DFT results

r2SCAN+rVV10 run on otherwise clean GaP(001) with the 2×4 mixed-dimer reconstruction, reaction H2(g) + Cl* → H* + HCl(g) (exchange with a surface group; the molecule's H atom bonds to the surface group's Cl atom, and the rest of the molecule stays on the surface) at a surface Ga atom, H adsorbed on a neighboring P atom, simulation cell of 2.36 nm² finished: Δμ_z per cell (z outward, surface after the step minus surface before, any gaseous product removed) = 0.40 e Å
r2SCAN+rVV10 run on silicon (001)-2x1 passivated with chlorine except at the sites involved, reaction GeH3SiH3(g) → GeH3* + SiH3* (dissociative adsorption) at the two atoms of one dimer (bare Si and bare Si), lateral cell size 2.36 nm² finished: surface-normal dipole of the simulation cell at the TS minus that of the surface before reaction (positive outwards) = 0.36 e Å, transition-state Hirshfeld charge of the reacting germanium atom = 0.15 e, change in the supercell's outward dipole moment upon forming the adsorbed products from the surface before the step = 0.17 e Å
r2SCAN+rVV10 run on clean (110) facet of InP, etch step *PH + HCl(g) → Cl (on 1 In) + *PH-H (HCl splitting its H-Cl bond; once the site has reacted with 1 HCl), 1.47 nm² slab model finished: out-of-plane dipole change per cell at the transition state (relative to the surface before reaction, positive outwards) = -0.13 e Å, μ_⊥(products adsorbed) − μ_⊥(initial surface) per cell, positive toward the vacuum = -0.22 e Å
r2SCAN+rVV10 run on clean c(4×4)β surface of AlAs(001), reaction InCl(g) → InCl* (adsorption of a growth species), lateral cell size 1.28 nm² (remark: a bond of the slab itself opens) finished: change in the cell's outward dipole (with the molecule adsorbed, from the slab before adsorption) = -0.42 e Å
r2SCAN+rVV10 run on otherwise Cl-covered Si(001)-2×1, reaction SnCl2(g) → SnCl2* (addition to dangling bonds; the Sn atom bridges the two sites) at the two atoms of one dimer (bare Ge and bare Ge), 2.36 nm² cell finished: change in the supercell's outward dipole moment upon forming the adsorbed products from the surface before the step = -0.23 e Å
r2SCAN+rVV10 run on clean monoclinic ZrO2(-111), reaction AlMe2(OiPr) → AlMe(OiPr)* + Me* (dissociative adsorption), lateral cell size 1.33 nm² finished: change in the supercell's outward dipole moment upon forming the adsorbed products from the surface before the step = 0.01 e Å
r2SCAN+rVV10 run on bare WZ ZnO (10-10) surface, etch step (*Cl)2(*O)2(*OH)Zn → the surface without it + ZnCl2(g) (ZnCl2 leaving; once the site has reacted with 2 HCl), 1.34 nm² slab model (remark: the saddle covers only part of the step; the saddle may be that of another motion) finished: out-of-plane dipole change per cell at the transition state (relative to the surface before reaction, positive outwards) = -0.14 e Å
r2SCAN+rVV10 run on amorphous Si3N4 with NH2 and NH surface densities of 4.3 and 4.3 nm⁻², etch step (*N)SiF3 + HF(g) + HF(g) → *NH + HF(g) + SiF4(g) (HF breaking the last Si-N back bond, with a second HF as the proton's relay; once the site has reacted with 2 HF), Si site with initial Si-F bond lengths of 1.57, 1.58 and 1.59 Å and Si-N of 1.68 Å, cleavage of the 1.68 Å bond, 1.16 nm² surface cell (remark: one patch of a glass that a learned potential made; one site of one small amorphous model; the reference surface relaxed to a lower form; the saddle covers only a later part of the step; the surface is metastable, as it has a lower form) finished: out-of-plane dipole change per cell at the transition state (relative to the surface before reaction, positive outwards) = -0.32 e Å, transition-state Hirshfeld charge of the reacting nitrogen atom = -0.33 e, transition-state Hirshfeld charge of the reacting silicon atom = 0.60 e
r2SCAN+rVV10 run on clean (10-10) facet of AlN, etch step CHF3(g) → CF2 (near the surface, with no covalent bond to it) + F (on 1 Al) + H (on 1 N) (CHF3 breaking its C-F bond), 0.93 nm² slab model (remark: other bonds change too) finished: out-of-plane dipole change per cell at the transition state (relative to the surface before reaction, positive outwards) = 0.09 e Å
r2SCAN+rVV10 run on α-quartz SiO2(10-10) with 7.6 vicinal silanols per nm², etch step (*O)3SiF + HF(g) → (*O)2SiF2 + *OH (HF breaking the Si-O back bond, with a neighbouring group of the surface as the proton's relay), 1.31 nm² cell finished: μ_⊥(products adsorbed) − μ_⊥(initial surface) per cell, positive toward the vacuum = -0.16 e Å
r2SCAN+rVV10 run on monoclinic HfO2(-111) hydroxylated to 2.3 terminal OH/nm² and 2.3 bridging OH/nm², reaction O-H* + O-Si(SiCl3)Cl2* → (O)2Si(SiCl3)Cl* + HCl (later ligand exchange; following O-H* + Si2Cl6 → O-Si(SiCl3)Cl2* + HCl; the grafted Si is bonded to one OH of the surface; SiCl3 = trichlorosilyl), lateral cell size 1.31 nm² (remark: a surface group had already gained or lost an atom, unlike in the equation; the starting fragment isn't quite the equation's) finished: Δμ_z per cell (z outward, surface after the step minus surface before, any gaseous product removed) = -0.13 e Å